At the r2SCAN+rVV10 level, ZrCdCu in P-6m2 shows a formation enthalpy of -0.08 eV per atom.
According to PBEsol, LaIr3Zn2 in No. 191 has a single-crystal elastic constant C33 of 321.9 GPa, a single-crystal elastic constant C44 of 75.42 GPa, a directionally averaged bare plasma frequency of 4.426 eV, an intraband plasma energy for polarisation parallel to the basal plane of 3.466 eV, a ħω_p,c of 5.893 eV and an orientation-averaged ρλ product of 11.43 10⁻¹⁶ Ω m².
At the HSE06 level, Al3BNP3 in No. 8 (at p = 2 GPa) shows a lowest optical phonon frequency at Γ (imaginary shown as negative) of 112.3 cm-1.
At the HSE06 level, ScGaAlN3 in P3m1 (+1% uniaxial strain along [1-100]) shows a calculated minimum direct band gap of 3.229 eV.